DFT results

rev-vdW-DF2 run on Ru_Co defect 0.9 Å beneath the Co/Si-terminated (100) surface of CoSi (remark: this method missed its lab check on pure metals) finished: E_segr from a like site at 4.3 Å depth to this site (negative if exothermic) = -0.36 eV